Simulation summary

crystal; space group; system; theory; result
NaMoF4; P21/c; -; DFT (r2SCAN); bulk modulus 39 GPa
Na4AuO; Cmcm; -; optB86b-vdW; "barrier to sliding 2.74 meV/Å²; barrier to sliding, at the harder gap if there are two 2.74 meV/Å²"
LaAlF6; R-3m; -; r2SCAN0; magnetic moment 0.00 μB per atom
Fe7Si6; R-3; -; DFT (r2SCAN); calculated band gap 0.00 eV
ordered Hf0.5Zr0.5Al3; I4mm; -; r2SCAN, harmonic; "lowest optical phonon at Γ (negative if imaginary) by r2SCAN 127 cm⁻¹; highest phonon at Γ without the LO shift by r2SCAN 343 cm⁻¹; lowest phonon among the waves that double the cell (negative if imaginary) by r2SCAN 70 cm⁻¹; most imaginary phonon (negative, or 0 if there is none) by r2SCAN 0 cm⁻¹; top of the phonon spectrum by r2SCAN 374 cm⁻¹; mean phonon frequency by r2SCAN 237 cm⁻¹"
Hf3Zr4GeO16; P-42m; wavelength: 506; HSE06 with independent particles; "absorption coefficient at 506 nm on HSE06's bands 0 per μm; electronic permittivity by independent particles on HSE06's bands 4.26; Abbe number on HSE06's bands 47.4"
ScOF; P21/m; temperature: 300; Boltzmann equation in r2SCAN; "mean lattice thermal conductivity in r2SCAN at 300 K 11.1 W/(m K); lattice thermal conductivity in its worst direction at 300 K by the Boltzmann equation in r2SCAN 10.15 W/(m K); ratio of the best direction's lattice thermal conductivity to the worst's at 300 K by the Boltzmann equation in r2SCAN 1.16; mean width of the phonons, as a share of their frequency, at 300 K by the Boltzmann equation in r2SCAN 2.44 %; share of the lattice thermal conductivity that is tunnelling between modes at 300 K by the Boltzmann equation in r2SCAN 3.53 %"
Nb2SiTe4; P-1; temperature: 300; r2SCAN+rVV10; lattice thermal conductivity along c at 300 K by the Boltzmann equation in r2SCAN 19.09 W/(m K)